Simulation summary

compound; case; theory; remark; result
SiO2 with an amorphous structure; reaction Si-O + NH3 → Si-NH2 + H-O of one molecule with one Si-O bond, typical-bond average, N = 3; rev-vdW-DF2 on r2SCAN+rVV10 geometries; "the same calculation in r2SCAN+rVV10 missed its lab check on reaction energies; a learned potential made the glass"; reaction energy (from the free gas and the empty glass, negative if favourable) 0.94 eV
MoH2F → MoHF + H (gas phase); -; r2SCAN-D4//ωB97X-D3(BJ); not checked against measurements; bond dissociation energy at 0 K 2.57 eV
single In impurity on a lattice site in the uppermost plane of the stepped (321) surface of Mo; -; r2SCAN+rVV10 on rescaled rev-vdW-DF2 geometries; the same calculation in rev-vdW-DF2 missed its lab check on pure metals; "substitution energy (In taken from gaseous InH3 minus 3/2 H2, Mo returned to solid Mo) -3.57 eV; segregation energy (from the like site 4.0 Å deep, negative if this site is favored) -2.41 eV"
polar-oriented Al0.25Ga0.75N with Si3N4 overlayers; "Si atom (bonded to 1 H at 1.51 Å and 4 N at 1.78 to 1.89 Å; bonded to the added H; 5.3 Å into the amorphous Si3N4 from the interface at the N face (000-1) of Al0.25Ga0.75N) at interstitial H (charge -1; 4.9 Å into the amorphous Si3N4 from the interface at the metal face (0001) of Al0.25Ga0.75N) in a stack"; HSE06 ΔSCF; "atoms' shifts narrowly missed their lab check; one small model of the interface; the frozen core made Si's shifts 12% too large in test molecules"; core-level Si 2p binding-energy shift (relative to the mean line inside the amorphous Si3N4 without the defect) -1.17 eV
hydroxylated α-Al2O3(0001) with a bridging OH density of 15.3 nm⁻²; "band of the antisymmetric Si-C stretch of CH3 bonded to Si (mixed with the rock of CH3 bonded to Si; 2 modes per cell) at the reacting site after the step O-H* + SiMe3(NMe2) → O-SiMe3* + HNMe2, 1.4 nm² per periodic cell"; r2SCAN+rVV10; "such values missed their lab check in r2SCAN+rVV10; the product may have lower forms"; "harmonic wavenumber of the band's lowest mode 655 cm-1; harmonic wavenumber of the band's highest mode 670 cm-1"
reaction Ru(EtCp)2* → Ru(EtCp)* + (EtCp)* on Ru(0001) precovered with 7.5 NH per nm²; slab cell with a surface area of 1.59 nm²; RPBE//rev-vdW-DF2; "a lower path, on which other bonds change too, may exist; the path may rise further; only an estimate, as no saddle converged"; energy of the transition state relative to the gas-phase reactant 3.88 eV
glassy Ga2O3; Ga atom (bonded to 5 O at 1.87 to 2.02 Å), defect-free, melt-quenched sample 3; r2SCAN meta-GGA; "such values missed their lab check; a learned potential made the glass"; "quadrupole coupling C_Q of ⁷¹Ga 6.2 MHz; field-gradient asymmetry η 0.64"
the gas-phase reaction Ga(CF3)3 → Ga(CF3)2 + CF3; -; ωB97M-V//PBE0-D3(BJ); not checked against measurements; "bond dissociation enthalpy at 298 K 290.7 kJ/mol; Gibbs energy of reaction at 298 K and 1 bar 234 kJ/mol; Gibbs energy of reaction at 500 K and 1 bar 193 kJ/mol; Gibbs energy of reaction at 700 K and 1 bar 153 kJ/mol"
the Si adatom on Hf/Si-terminated C49 HfSi2(001); ideal cut; RPBE + transition-state theory with r2SCAN vibrations; "the same calculation in r2SCAN missed its lab check on pure metals' adatoms; a lower path may exist; this ideal face wouldn't be stable in equilibrium"; log10 of the defect's own diffusion coefficient in cm²/s at 300 °C (across [100]) -14.4
monoclinic (P21/c) ZrO2 with In on 6.25% of the cation sites and Ta on 6.25% of the cation sites; stress-free, one quasi-random Zr28In2Ta2O64 cell; r2SCAN+rVV10; -; "mean Bader charge of In 2.03 e; mean Bader charge of Zr 2.68 e; mean Bader charge of Ta 3.04 e; mean Bader charge of O -1.33 e"
dissociation of gaseous Si2Br6 into two SiBr3 fragments; parent molecule: hexabromodisilane; ωB97M-V//ωB97X-D3(BJ); not checked against measurements; bond dissociation energy at 0 K 3.18 eV
tmeda adsorbed on Si-terminated NiSi2(111); tmeda: tetramethylethylenediamine; detailed balance with unit sticking on optB88-vdW//rev-vdW-DF2; the same calculation in rev-vdW-DF2 missed its lab check on binding energies; "log10 of the desorption rate constant in s⁻¹ (200 °C) 3.4; log10 of the desorption rate constant in s⁻¹ (300 °C) 6.1; log10 of the desorption rate constant in s⁻¹ (400 °C) 7.9"